First-principles data

crystal, system, theory, remark, result
H-terminated Si(001)-(2×1) under −1.5% in-plane strain, "reaction Ge2H6(g) + H* → GeH3* + GeH4(g) (exchange with a surface group; the molecule's Ge atom gives one of its own H atoms to the leaving group, and takes the surface's) at a surface Si atom, lateral cell area of 2.29 nm²", transition-state theory on ωB97M-V//r2SCAN+rVV10 with a CCSD(T) cluster correction, not checked against measurements, "base-10 logarithm of the per-site rate (s⁻¹, per free site) of barrier crossing from the gas at 1 Torr and 400 °C -8.8; base-10 logarithm of the per-site rate (s⁻¹, per free site) of barrier crossing from the gas at 1 Torr and 600 °C -6.1; base-10 logarithm of the per-site rate (s⁻¹, per free site) of barrier crossing from the gas at 1 Torr and 800 °C -4.3; base-10 logarithm of the per-site rate (s⁻¹, per free site) of barrier crossing from the gas at 1 Torr and 1000 °C -3.1; log10[k(400 °C)/s⁻¹], starting from the adsorbed state -0.7; log10[k(600 °C)/s⁻¹], starting from the adsorbed state 2.5"
"AlN:Mg,Ti (12.5 and 12.5 cat%, respectively), layered hexagonal structure with the layers fixed flat", "fully relaxed, single Al36Mg6Ti6N48 SQS", r2SCAN+rVV10, -, effective coordination number of N 4.6; mean bond length of nitrogen atoms 1.968 Å
trivalent Si center back-bonded to two Si atoms and one O atom near the Si(001)/SiO2 interface, "1.2 Å into the Si from interface 1, total charge 0, reaction: Si-H + H2O → Si-OH + H2", r2SCAN+rVV10, one path at one site in one model; the products have a lower arrangement; not checked against measurements, reverse barrier 1.11 eV; EFS − EIS 0.18 eV
NHN on the (0001) surface of ruthenium, -, rev-vdW-DF2, -, "d_min(N–Ru), adsorbate N to surface Ru 2.00 Å; d(N–N) in the adsorbate 1.33 Å; d_N–H of the adsorbed species 1.04 Å"
HfO2/SiO2 bilayer on (001) silicon, O atom (bonded to 2 Si at 1.65 to 1.66 Å with an angle of 138°; 2.3 Å from the defect's centre; 0.1 Å into the Si from the Si/SiO2 interface at the channel's upper face) at a Si dangling bond (backed by two Si and one O) with added Cl (charge 0; 0.2 Å into the Si from the Si/SiO2 interface at the channel's upper face) in a stack, PBEsol ΔSCF on HSE06 geometries, atoms' shifts narrowly missed their lab check; one small model of the interface; includes this model's interface dipole, O 1s BE shift vs. the mean BE inside defect-free a-SiO2 on the channel's top surface -0.84 eV; initial-state part of the O 1s shift (relative to the mean line inside the amorphous SiO2 on the channel's upper face without the defect) 0.26 eV; final-state (screening) part of the O 1s shift (relative to the mean line inside the amorphous SiO2 on the channel's upper face without the defect) -1.10 eV
Cu 5-atom cluster on dimerized Ge(100)-(2×1) carrying a single H on every dimer atom, -, r2SCAN+rVV10, "this method missed its lab check; reactions weren't searched for, so a lower one may exist", ΔE (surface-bond-breaking vs lowest-energy intact configuration) -1.57 eV
"β-Ga2O3 film (C2/m phase, (001) orientation, free-standing, 6 cation layers)", "indexed with a = 12.2 Å, b = 3.0 Å, c = 5.8 Å, (2×1) slab, each surface with 1 adsorbed H2O per 37 Å²", r2SCAN+rVV10, not checked against measurements, energy relative to the bulk β (C2/m) phase and free H2O at 0 K 148.4 meV per cation
"otherwise bare NiSi(010) slab (Pnma, with b the smallest lattice parameter) carrying 7.1 I adatoms per nm²", A = 1.13 nm² per surface cell, RPBE//r2SCAN+rVV10, "a rebuilt layer, which a real surface needn't reach; the starting surface has a lower form", work function 4.98 eV; work function change relative to the unmodified surface 0.43 eV